Computed values

Task: estimate the r2SCAN result for K2SrZn2O4 (C2/m).
Answer: mean phonon frequency (K) 130 cm-1, mean phonon frequency (Sr) 152 cm-1, mean phonon frequency (Zn) 173 cm-1 and mean phonon frequency (O) 354 cm-1

Task: estimate the r2SCAN+rVV10 result for Ca3Mg2Cu2Sb4 (P-3m1).
Answer: mean phonon frequency (Ca) 153 cm-1, mean phonon frequency (Mg) 234 cm-1, mean phonon frequency (Cu) 119 cm-1 and mean phonon frequency (Sb) 112 cm-1